formula	case	theory	remark	adsorption energy (negative if bound) [eV]
N₂H₄ on a Si(100)-(2×1) slab whose dimer atoms each carry one Cl	coverage 0.85 per nm², intact	ωB97M-V//r2SCAN+rVV10	not checked against measurements	-0.40
Hf(NEt2)4 adsorbed on amorphous SiO2 with 2.1 OSiMe3 and 2.1 OH per nm²	coverage 0.69 per nm², intact	RPBE-D3//r2SCAN+rVV10	not checked against measurements; one small patch, and a learned potential made the glass; the surface is metastable, as it has a lower form	-0.93
aniline adsorbed on amorphous HfO2 with 6.7 F per nm²	coverage 0.84 per nm², intact	RPA@PBEsol//r2SCAN+rVV10	not checked against measurements; one small patch, and a learned potential made the glass; the surface is metastable, as it has a lower form	-1.44
MoOCl4 adsorbed on Ru(0001), with a quarter layer of O in hcp hollows (2×2)	coverage 0.99 per nm², intact	RPA@PBEsol//r2SCAN+rVV10	not checked against measurements; at best metastable, as a reacted form is lower in r2SCAN+rVV10	-3.11